DFT (PBEsol) predicts that Mg3La4Sc [P4/mmm] has a density of states within about 0.2 eV of the Fermi level of 1.166 states/eV per atom, a shear modulus (Hill average) of 20.27 GPa, a Young's modulus (Hill average) of 51.48 GPa, an elastic constant C11 of 50.02 GPa, an elastic constant C12 of 30.10 GPa and an elastic constant C13 of 32.27 GPa.

hybrid DFT (HSE06) gives the MgCuP(11-20) surface [P63mc] (5.9 Å thick) (remark: doubtful: the cells may differ in a second way, such as a distortion that only some of them made, so their differences needn't come from the stated change) a calculated band gap of 1.96 eV.

PET-OMat-S (machine-learned potential) predicts that Ba2ZnAsSb [Cmc21] has a bulk modulus of 34 GPa.

DFT (r2SCAN) gives Sr2Ir [Fm-3m] a formation energy of -0.11 eV/atom.

DFT (r2SCAN) predicts that the KNaMoO2F4(100) surface [P4/nmm] (12.0 Å thick) (remark: doubtful: the cells may differ in a second way, such as a distortion that only some of them made, so their differences needn't come from the stated change) has a calculated band gap of 3.23 eV.

r²SCAN+D4 predicts that the (010) surface of Ga4NP2As [Cm] (5.6 Å film) has a calculated smallest direct gap of 0.886 eV.

PET-OMat-S (machine-learned potential) gives the HoNiGe2(001) surface [Cmcm] (4.1 Å thick) a surface energy of 1.02 J/m2.

hybrid DFT (HSE06) predicts that the BaO3(010) surface [Aea2] (3.6 Å thick) has a surface energy of 0.43 J/m2.

DFT (r2SCAN) predicts that SrCa3Au2P2 [Cm] has a shear modulus (Hill average) of 17.53 GPa, a Young's modulus (Hill average) of 45.54 GPa, an energy of mixing from Sr2AuP and Ca2AuP in the R3m structure of 5.901 meV/atom, a Poisson's ratio (Hill average) of 0.298, a longitudinal speed of sound in a polycrystal of 3.532 km/s and a transverse speed of sound in a polycrystal of 1.893 km/s.

PET-OMat-S (machine-learned potential) predicts that NiAuZn3 [P21/m] (remark: without LO-TO splitting) has a highest zone-center phonon frequency of 199 cm-1.

hybrid DFT (HSE06) predicts that an antimony-for-tellurium substitution (site 3 of 4) in Cd6ZnSe3Te4 [Cm] (doped with 12.5% antimony) has a calculated widest gap near the Fermi level of 0.876 eV and a calculated gap between filled and empty levels of 0.000 eV.

DFT (r2SCAN) predicts that Ba2SrZn2Ga2 [R-3m] has a density of states within about 0.4 eV of the Fermi level of 0.776 states/eV per atom.

hybrid DFT (HSE06) predicts that Sr2AgAuBi2 [P-4m2] has a volume of 30.5 Å³/atom.

optB88-vdW predicts that HfNb3CN2 [C2] has a density of states within about 0.4 eV of the Fermi level of 0.414 states/eV per atom.

MS0 predicts that the (001) surface of MgSi2O5 [Cmcm] (4.8 Å film) (remark: doubtful: it includes the strain energy of another functional's geometry) has a surface energy of 0.97 J/m2.

DFT (PBEsol) gives a lanthanum-for-barium substitution in Ba2OsHO6 [Cm] (substitution level 1/10) (remark: not the ground state) a net spin moment of the cell of 5.905 μB and a largest spin moment on one atom of 0.538 μB.

hybrid DFT (HSE06) gives the ScAgSe2(010) surface [P212121] (9.8 Å thick) a mean distance to the nearest neighbour of 2.587 Å, a distance between the film's outermost nuclei of 10.24 Å and a shortest distance between two atoms of 2.517 Å.

DFT (r2SCAN) gives Ti3V2C5 [C2/m] a lattice constant a of 9.504 Å, a lattice constant b of 4.249 Å, a lattice constant c of 6.717 Å, a density of 5.287 g/cm³, a mean distance to the nearest neighbour of 2.108 Å and a β of the conventional cell of 135.0 °.

GLLB-SC gives Ga5BN6 [P-62m] a hole mass (harmonic mean over directions) of 2.001 m_e.

DFT (PBEsol) gives Cs6BiSbTe6 [R3m] a mean electron effective mass of 0.43 m_e.

DFT (r2SCAN) gives Li substituting for Pt (next to 10 Pt and 2 V) in VPt8 [I4/mmm] (1 in 24) a density of states within about 0.4 eV of the Fermi level of 0.852 states/eV per atom.

HISS predicts that a neutral missing bromine atom in a sheet of PtSe2Br2 (20-atom host supercell) (remark: doubtful) has an ionization energy of 6.97 eV.

DFT (r2SCAN) predicts that a neutral H interstitial in Ga6Al2NP7 [Pm] (32-atom cell) has a net spin moment of the cell of 1 μB and a largest spin moment on one atom of 0.117 μB.

DFT (PBEsol) gives ZrTiAg [I4mm] an elastic constant C13 of 107.6 GPa, an elastic constant C33 of 151.0 GPa, an elastic constant C44 of 71.72 GPa, a Poisson's ratio (Hill average) of 0.330, a longitudinal speed of sound in a polycrystal of 4.924 km/s and a transverse speed of sound in a polycrystal of 2.482 km/s.

DFT (r2SCAN) predicts that the Ba2MgSeO6(110) surface [Fm-3m] (5.6 Å thick) has a surface energy of 1.20 J/m2.

DFT (r2SCAN) gives a copper-for-nickel substitution in TaNi3 [Pm-3n] (substitution level 1/24) a lattice constant a of 4.613 Å, a mean distance from the doped site to its 14 nearest neighbours of 2.682 Å and a change in volume per atom of 0.251 %.

PET-OMat-S (machine-learned potential) gives a neutral missing palladium atom (site 3 of 3) in Ba2ScPd4Sn3 [P-4m2] (30 atoms per supercell, pure elements as reference) a formation energy of 1.67 eV.

DFT (r2SCAN) gives the alpha-sodium cobalt oxide(11-20) surface (5.8 Å thick) (remark: doubtful: the run may have ended in a false, metastable or unconverged electronic or spin state) a surface energy of 1.90 J/m2.

DFT (PBEsol) gives Fe3As [Pm-3m] a lattice constant a of 3.596 Å, a density of 8.655 g/cm³, a mean distance to the nearest neighbour of 2.543 Å and a shortest distance between two atoms of 2.543 Å.

DFT (r2SCAN) predicts that a gallium-for-germanium substitution in spinel GeCu2O4 (substitution level 1/4) (remark: doubtful: two programs disagree under PBEsol) has a lattice constant c of 9.831 Å.

DFT (r2SCAN) predicts that the LiRhS2(10-10) surface [P-3m1] (12.4 Å thick) has a surface energy of 0.97 J/m2.

r²SCAN+SOC gives the Mg2LaPt2(100) surface [I4/mmm] (6.1 Å thick) (remark: doubtful) a density of states within about 0.2 eV of the Fermi level of 0.310 states/eV per atom.